## hydroxylated β-Ga2O3(010) surface with 5.8 terminal and 5.8 bridging OH groups per nm², surface Ga atom (bonded to 5 O, and to Cl of the adsorbate; 1.7 Å below the adsorbate-free surface's top heavy atom) beside reacted HCl (split into Cl (on Ga) and H (on O)), 0.73 nm⁻² coverage
HSE06 ΔSCF on r2SCAN+rVV10 geometries results
remark: its lab check passed, but had no case like this; other products may be lower
Ga 2p3/2 core-level shift with respect to the substrate line: -0.01 eV

## TaAl3 (space group I4/mmm, #139), D0₂₂, uniaxial tension along [111], other stresses relaxed
RPBE results
remark: past the first instability in r2SCAN
σ_true (tension, ε = 15%): 18.4 GPa
σ_true (tension, ε = 17.5%): 18.8 GPa
σ_true (tension, ε = 20%): 19.1 GPa
σ_true (tension, ε = 22.5%): 19.4 GPa
σ_true (tension, ε = 25%): 19.4 GPa
σ_true (tension, ε = 27.5%): 19.2 GPa

## bixbyite In2O3 (space group Ia-3, #206), Os dopant on an In site (Os_In), charge +3, spin 1, on the In site with 6 O at a mean 2.19 Å, about C2 symmetry, nucleus: O with 1 Os at 1.85 Å and 3 In at 2.38 to 2.44 Å, 1.85 Å from the atom with the most spin, mean of 2 alike
HSE06 hybrid DFT results
¹⁷O A-tensor eigenvalue of smallest magnitude: -0.08 MHz
¹⁷O principal hyperfine coupling constant (middle by magnitude): 8.28 MHz
oxygen-17 hyperfine interaction tensor eigenvalue farthest from zero: -23.1 MHz
core spin-polarisation contribution to A_iso(¹⁷O): 6.70 MHz

## β-Si3N4(0001) functionalized with NH2 at 6.0/nm² and NH at 6.0/nm², band of the Mo-N stretch of N bonded to C and Mo (mixed with the C-N stretch of N bonded to C and Mo; bend of NH bonded to Mo and Si; one mode per cell) at the reacting site after the step N-H* + Mo(NtBu)2(NMe2)2 → N-Mo(NtBu)2(NMe2)* + HNMe2, lateral cell size 1.5 nm²
DFT (PBEsol) results
remark: not checked against measurements; the product may have lower forms; rough, from few k-points
IR intensity per cell summed over both in-plane directions: 170 km/mol

## shorted MIM capacitor with a wurtzite Al0.86B0.14N(0001) dielectric and Al(111) electrodes, film 8 cation planes thick, ordered alloy with zigzag chains of the rarer cation, fcc Al electrodes strained to fit it, ideal sharp interfaces, uniformly polarized single domain, at the interface the polarization points away from
r2SCAN+rVV10 results
remark: not checked against measurements; the electrode is strained by up to 5.2%; an electrode reconstructed
distance between the film's outermost cation plane and the first electrode plane: 2.85 Å
rumpling of the electrode's first atomic plane: 1.87 Å
Q_Bader/A of the electrode's nearer half: 6.91 e/nm²
average net Bader charge of the outermost N in the film: -2.38 e
furthest extent of the film's nitrogen beyond its last cation layer towards the electrode: 0.70 Å

## elementary step CH3OH* → CH3O* + H* on CO-covered Ru(10-15) with 8.9 preadsorbed CO per nm², simulation cell of 1.35 nm² in the surface plane
RPBE//rev-vdW-DF2 results
remark: the layer rearranges into a higher form than its reference, and a lower one may exist; the search may have missed a lower arrangement of the layer; any barrier to entering the layer is left out
transition-state energy relative to the gas-phase reactant: 0.88 eV

## tin-doped HfO2 in the polar Pca2_1 phase, Sn on 6.25% of cation sites, film constrained in plane to the (001) net of the polar phase, biaxially strained by 0%, own lowest-energy orientation, alloy modeled by one Hf30Sn2O64 SQS
DFT (PBEsol) results
remark: not checked against measurements
energy relative to the polar orthorhombic Pca2_1 film: 0.0 meV per formula unit

## layered hexagonal (held flat) AlN with Ca on 8.33% of the cation sites and Ti on 8.33% of the cation sites, clamped to the wurtzite phase's (0001) plane at -3% biaxial strain, one quasi-random Al40Ca4Ti4N48 cell
DFT-LDA results
remark: the same calculation in HSE06 missed its lab check
theoretical electronic band gap (counting any defect levels): 1.16 eV